Simulation summary

PBEsol on HSE06 geometries gives a Ga-for-P substitution (Ga_P) in cubic InP (F-43m) (charge -1, spin 1/2, about C1 symmetry, nucleus: P with 4 In at 2.56 to 2.58 Å, 4.21 Å from the atom with the most spin) (remark: the isotropic part lacks core polarization; in a test radical the isotropic part was over 25% off the all-electron value) a ³¹P Fermi contact hyperfine constant of 72.3 MHz and a b(³¹P) (A∥ = a + 2b) of 21.6 MHz.
hybrid DFT (HSE06) predicts that a P-for-Si substitution complexed with an Al-for-Si substitution (P_Si–Al_Si) in sinoite (Si2N2O) (charge -1, spin 1/2, about C1 symmetry, nucleus: P with 1 O at 1.61 Å and 3 N at 1.71 to 1.89 Å, part of the defect and with the most spin) (remark: this charge is never the stable one; the isotropic part lacks core polarization) has a ³¹P Fermi contact hyperfine constant of 2836 MHz and a b(³¹P) (A∥ = a + 2b) of 118 MHz.
r2SCAN on HSE06 geometries predicts that a Si-for-P substitution (Si_P) in cubic GaP (charge 0, spin 1/2, about Cs symmetry, nucleus: P with 4 Ga at 2.35 to 2.38 Å, 3.84 Å from the atom with the most spin) (remark: probably depends on the cell's size; sensitive to the k-mesh; the isotropic part lacks core polarization) has a ³¹P Fermi contact hyperfine constant of 15.8 MHz and a b(³¹P) (A∥ = a + 2b) of 10.7 MHz.
DD-PBE0 on HSE06 geometries predicts that a missing O atom complexed with a P-for-Si substitution (v_O–P_Si) in zircon (ZrSiO4) (charge 0, spin 1/2, about Cs symmetry, nucleus: P with 3 O at 1.60 to 1.63 Å, part of the defect, 3.08 Å from the atom with the most spin) (remark: the isotropic part lacks core polarization) has a ³¹P Fermi contact hyperfine constant of 952 MHz and a b(³¹P) (A∥ = a + 2b) of 22.9 MHz.
hybrid DFT (HSE06) predicts that P on Si's site next to vanadium (V, which isn't a vacancy) on Si's site in 4H-SiC (P63mc) (4H polytype, charge +1, spin 1/2, on the quasi-cubic site of Si and the quasi-cubic site of Si, about C1 symmetry, nucleus: P with 4 C at 1.78 to 1.82 Å, part of the defect, 3.12 Å from the atom with the most spin) (remark: the isotropic part lacks core polarization) has a ³¹P Fermi contact hyperfine constant of 76.1 MHz and a b(³¹P) (A∥ = a + 2b) of 5.22 MHz.
hybrid DFT (HSE06) gives Al on Ge's site next to P on Ge's site in α-quartz GeO2 (P3121) (charge +1, spin 1/2, about C1 symmetry, nucleus: P with 4 O at 1.52 to 1.55 Å, part of the defect, 4.12 Å from the atom with the most spin) (remark: HSE06, which gave the structure, may spread the hole too far; the isotropic part lacks core polarization) a ³¹P Fermi contact hyperfine constant of -0.57 MHz and a b(³¹P) (A∥ = a + 2b) of 0.39 MHz.